DFT results

Task: estimate the HSE06 result for substitutional Ni on the Zr site in monoclinic zirconium dioxide in P2₁/c (charge -1, spin 1/2, about C1 symmetry, nucleus: O with 1 Ni at 1.87 Å and 2 Zr at 2.06 to 2.14 Å, 1.87 Å from the atom with the most spin).
Answer: Fermi contact hyperfine coupling a_iso of ¹⁷O -3.12 MHz, axial component of the ¹⁷O hyperfine tensor, (A∥ − A_iso)/2 6.37 MHz, electric quadrupole interaction constant eQV_zz/h of O-17 -5.90 MHz, asymmetry parameter η 0.19, net spin within the atom's Voronoi cell -0.046 electrons and p-projected spin magnetization within the atom's PAW sphere -0.041 electrons